Simulation summary

transition-state theory on r2SCAN+rVV10 run on clean Mo(110), reaction MoO2Cl2 → MoO2Cl* + Cl* at a full inhibitor layer of diethyl sulfide (bound by Et2S → C2H5S* + C2H5*; 2.6 per nm²), A = 1.54 nm², P = 10 Pa (remark: not checked against measurements; the inhibitors move aside, over an unknown barrier; with estimated vibrations) finished: log10 of the forward rate per site in s⁻¹, ignoring the reverse reaction (400 °C) = 4.2
transition-state theory on r2SCAN+rVV10 run on a-SiO2 with a surface OH coverage of 4.1 per nm², reaction APTES → SiC9H23NO3(H)* (in which the surface's O-H bond parts, with what it took from the surface in brackets; APTES = (3-aminopropyl)triethoxysilane), A = 1.45 nm², P = 10 Pa (remark: this method missed its lab check on sticking probabilities; no saddle was found; one patch of a glass that a learned potential made; the slab has a lower form) finished: log10 of the forward rate per site in s⁻¹, ignoring the reverse reaction (250 °C) = 4.2
transition-state theory on optB88-vdW//r2SCAN+rVV10 run on bare TiN(100), reaction MeSO3H → O3SMe* + H* (by O-H scission, with the H going to the surface's N; MeSO3H = methanesulfonic acid), 1.16 nm² cell, gas at 10 Pa (remark: r2SCAN+rVV10 missed its lab check on sticking probabilities; no saddle was found) finished: log10 of the forward rate per site in s⁻¹, ignoring the reverse reaction (250 °C) = 4.4
transition-state theory on r2SCAN+rVV10 run on (110) face of tungsten with a half monolayer of atomic oxygen adsorbed in threefold hollow positions (2×1 periodicity), reaction Hf(NMe2)4 → Hf(NMe2)3* + NMe2* (Hf(NMe2)4 = tetrakis(dimethylamido)hafnium), A = 1.13 nm², P = 10 Pa (remark: this method missed its lab check on sticking probabilities; no saddle was found; the adsorbed molecule has a nearly broken bond) finished: log10 of the forward rate per site in s⁻¹, ignoring the reverse reaction (250 °C) = 4.1
transition-state theory on r2SCAN+rVV10 run on bare Cu(111), reaction SiH2I2 → SiH2I* + I* at a full inhibitor layer of butanethiol (bound by BuSH → C4H9S* + ½ H2; 6.1 per nm²), less one molecule per cell,, 1.48 nm² cell, gas at 10 Pa (remark: not checked against measurements; with estimated vibrations) finished: log10 of the forward rate per site in s⁻¹, ignoring the reverse reaction (400 °C) = 4.0
transition-state theory on optB88-vdW//r2SCAN+rVV10 run on a-Al2O3 with a surface OH coverage of 7.2 per nm², reaction O-H* + benzaldehyde → O-(benzaldehyde·H)*, A = 1.11 nm², P = 10 Pa (remark: r2SCAN+rVV10 missed its lab check on sticking probabilities; a higher saddle may lie on the way; no saddle was found; one patch of a glass that a learned potential made; other bonds change too; the path is probably at a poor site; the slab has a lower form) finished: log10 of the forward rate per site in s⁻¹, ignoring the reverse reaction (250 °C) = 4.3
transition-state theory on rev-vdW-DF2//r2SCAN+rVV10 run on a-MoO3 with 4.1 OH/nm² (Mo native oxide model), reaction SiMe2(NMe2)2 → SiC6H18N2(H)* (in which the surface's O-H bond parts, with what it took from the surface in brackets; SiMe2(NMe2)2 = bis(dimethylamino)dimethylsilane), A = 1.46 nm², P = 10 Pa (remark: this method missed its lab check on sticking probabilities; an electron probably moves on adsorption; no saddle was found; one patch of a glass that a learned potential made; the adsorbed molecule is an ion) finished: log10 of the forward rate per site in s⁻¹, ignoring the reverse reaction (250 °C) = 4.3
transition-state theory on ωB97M-V//r2SCAN+rVV10 run on bare amorphous HfO2, reaction BuSH → SBu* + H* (by S-H scission; BuSH = butanethiol), 1.19 nm² cell, gas at 10 Pa (remark: r2SCAN+rVV10 missed its lab check on sticking probabilities; no saddle was found; one patch of a glass that a learned potential made) finished: log10 of the forward rate per site in s⁻¹, ignoring the reverse reaction (250 °C) = 4.4
transition-state theory on rev-vdW-DF2//r2SCAN+rVV10 run on β-phase Si3N4(0001) covered by 6.0 OH and 6.0 NH per nm², reaction O-H* + Mo(C6H6)2 → O-Mo(C6H6)(C6H6·H)*, A = 1.50 nm², P = 10 Pa (remark: this method missed its lab check on sticking probabilities; a lower path may exist; a structure isn't fully relaxed; the slab has a lower form) finished: log10 of the forward rate per site in s⁻¹, ignoring the reverse reaction (250 °C) = -9.1
transition-state theory on optB88-vdW//r2SCAN+rVV10 run on model ruthenium native oxide, disordered RuO2 on Ru(0001), OH density 3.8 per nm², reaction [C2H3O2]* + MoCl5 → Cl* + [C2H3O2]MoCl4* at a full inhibitor layer of acetic acid (bound by AcOH + OH* → C2H3O2* + H2O; 3.8 per nm²), less one molecule per cell,, A = 1.57 nm², P = 10 Pa (remark: not checked against measurements; its electronic state is in doubt; one patch of a glass that a learned potential made; the reference layer relaxed to a lower form; with estimated vibrations) finished: log10 of the forward rate per site in s⁻¹, ignoring the reverse reaction (400 °C) = 4.1
transition-state theory on r2SCAN+rVV10 run on clean Co(0001), reaction AlMe2(OiPr) → AlMe(OiPr)* + Me* (AlMe2(OiPr) = isopropoxodimethylaluminium), A = 0.84 nm², P = 10 Pa (remark: this method missed its lab check on sticking probabilities; no saddle was found) finished: log10 of the forward rate per site in s⁻¹, ignoring the reverse reaction (250 °C) = 4.3
transition-state theory on optB88-vdW//r2SCAN+rVV10 run on clean Ta(110), reaction MoCl5 → MoCl4* + Cl*, A = 1.23 nm², P = 10 Pa (remark: r2SCAN+rVV10 missed its lab check on sticking probabilities; a lower, reacted state exists; no saddle was found; the path is probably at a poor site) finished: log10 of the forward rate per site in s⁻¹, ignoring the reverse reaction (250 °C) = 4.1